elementary step cyclo[CH₂CH₂CH₂CHCH]_ads → cyclo[CH₂CH₂CHCHCH]_ads + H_ads at the Si-terminated CoSi₂(111) surface | harmonic transition-state theory on optB88-vdW//rev-vdW-DF2 (remark: the same calculation in rev-vdW-DF2 missed its lab check on barriers) | base-10 logarithm of the forward reaction rate constant in s⁻¹ at 200 °C 7.1 | base-10 logarithm of the forward reaction rate constant in s⁻¹ at 300 °C 8.2 | base-10 logarithm of the forward reaction rate constant in s⁻¹ at 400 °C 9.1 | log₁₀(k_−1/s⁻¹), reverse step, per site with θ = 1 for each reacting adsorbate, T = 300 °C 8.8 | log10 of the reactive sticking probability at 300 °C -3.7
elementary step CHCHCHCH* + O* → CHCHCHC* + OH* on Ru(0001) | harmonic transition-state theory on optB88-vdW//rev-vdW-DF2 (remark: the same calculation in rev-vdW-DF2 missed its lab check on barriers) | log10 of the forward reaction rate per site in s⁻¹ at unit coverages and 200 °C -1.7 | log10 of the forward reaction rate per site in s⁻¹ at unit coverages and 300 °C 1.0 | log10 of the forward reaction rate per site in s⁻¹ at unit coverages and 400 °C 2.8 | log₁₀(k_−1/s⁻¹), reverse step, per site with θ = 1 for each reacting adsorbate, T = 300 °C 3.7
reaction Al(N(CH3)2)(CH3)* → Al(CH3)* + N(CH3)2* on Mo(111) | harmonic transition-state theory on optB88-vdW//rev-vdW-DF2 (remark: the same calculation in rev-vdW-DF2 missed its lab check on barriers) | base-10 logarithm of the forward reaction rate constant in s⁻¹ at 200 °C 8.9 | base-10 logarithm of the forward reaction rate constant in s⁻¹ at 300 °C 9.7 | base-10 logarithm of the forward reaction rate constant in s⁻¹ at 400 °C 10.3 | log₁₀(k_−1/s⁻¹), reverse step, per site with θ = 1 for each reacting adsorbate, T = 300 °C 9.8
elementary step CH₂C(O)CHC(CH₂)O* + O* → CH₂C(O)CHC(CH)O* + OH* on Rh(211) | harmonic transition-state theory on rev-vdW-DF2 (remark: this method missed its lab check on barriers) | log10 of the forward reaction rate per site in s⁻¹ at unit coverages and 200 °C -0.9 | log10 of the forward reaction rate per site in s⁻¹ at unit coverages and 300 °C 1.4 | log10 of the forward reaction rate per site in s⁻¹ at unit coverages and 400 °C 3.1 | log₁₀(k_−1/s⁻¹), reverse step, per site with θ = 1 for each reacting adsorbate, T = 300 °C -0.4